First-principles data

Boltzmann equation in r2SCAN+U run on ordered W0.5Mo0.5O2 (space group No. 65) (remark: without scattering by spins) finished: ratio of the best direction's lattice thermal conductivity to the worst's at 300 K by the Boltzmann equation in r2SCAN+U = 2.58, lattice thermal conductivity in its worst direction at 300 K by the Boltzmann equation in r2SCAN+U = 25.72 W/(m K), mean lattice thermal conductivity in r2SCAN+U at 300 K = 39.9 W/(m K)
r2SCAN meta-GGA run on BeGeN2 (space group No. 115), (112) slab finished: surface energy = 2.31 J/m²
r2SCAN+rVV10 run on PbSe4 (space group No. 1) finished: density = 6.08 g/cm³, energy above competing phases = 42 meV/atom, cohesive energy = 3.01 eV/atom
r2SCAN+rVV10 run on VAg3S4 (space group No. 215) finished: net magnetic moment = 0.00 μB per atom
r2SCAN meta-GGA run on ZnSc3B4 (space group No. 47) finished: shear modulus = 125 GPa, Young's modulus = 288 GPa
r2SCAN meta-GGA run on Cu3MoO6 (space group Pa-3) finished: density = 5.47 g/cm³, energy above competing phases = 23 meV/atom, cohesive energy = 4.71 eV/atom
HSE06 hybrid DFT run on MoAs2Te2 (space group P63/mmc) finished: computed least direct gap = 1.42 eV
HSE06 hybrid DFT run on Ti3Sc2O9 (space group No. 63) finished: computed band gap = 4.54 eV
r2SCANh run on Zn3Si2P6H4 (space group No. 122) finished: computed band gap = 2.75 eV
Meep, on r2SCAN with the gap of HSE06 run on PbO (space group No. 129) finished: wire-grid extinction ratio at 248 nm = 42.0 dB, wire-grid transmittance at 248 nm = 40 %
r2SCAN+rVV10 run on Sn2GaBr5 (space group No. 140), (110) slab finished: surface energy = 0.23 J/m²
r2SCAN+rVV10 run on NbHfONS2 (space group No. 4) finished: formation energy = -1.96 eV per atom
r2SCAN+U run on W3Zn2O8 (space group No. 160) finished: computed least direct gap = 2.02 eV
r2SCAN meta-GGA run on AlY3Po6 (space group No. 36), (131) slab finished: surface energy = 0.39 J/m²
r2SCAN+rVV10 run on NO2F (space group No. 41) finished: density = 1.78 g/cm³, energy above competing phases = 22 meV/atom, cohesive energy = 3.33 eV/atom [measured: NO2F (solid): density = 1.92 g/cm³]
r2SCAN meta-GGA run on Al3O3N (space group R-3m) finished: density = 3.74 g/cm³, energy above competing phases = 57 meV/atom, cohesive energy = 6.21 eV/atom [measured: Al3O3N (cubic, Fd-3m): density = 3.78 g/cm³ (calculated from lattice parameter)]
r2SCAN meta-GGA run on AlZn2PTe2 (space group No. 36) finished: shear modulus = 31 GPa, Young's modulus = 80 GPa
r2SCAN+rVV10 run on PdS2 (space group No. 14) finished: density = 4.95 g/cm³, energy above competing phases = -30 meV/atom, cohesive energy = 3.88 eV/atom [measured: PdS2 (Pbca): density = 4.75 g/cm³]
r2SCAN+U run on VRhCa2O6 (space group No. 14) finished: electronic permittivity = 11.31, lowest optical vibration = 115 cm⁻¹, highest vibration at Γ, with the longitudinal shift = 745 cm⁻¹, largest principal refractive index = 3.42, largest principal Born charge of V = 10.76 e
r2SCAN meta-GGA run on Be2NiFe (space group No. 123), (201) slab finished: work function = 4.31 eV
r2SCAN meta-GGA run on Cu3BaS3 (space group No. 223) finished: shear modulus = 11 GPa, Young's modulus = 31 GPa
r2SCAN+rVV10 run on BeSrI4 (space group No. 62) finished: net magnetic moment = 0.00 μB per atom
r2SCAN meta-GGA run on Al3Fe2V (space group No. 164) finished: net magnetic moment = 0.00 μB per atom
PBEsol+DMFT at 600 K with no U on the anions, paramagnetic, at long wavelengths run on PtMn2O6 (space group No. 162), double counting: following, bands: pbesol, kelvin: 600, wavelength: 633 finished: long-wave refractive index by DMFT = 3.66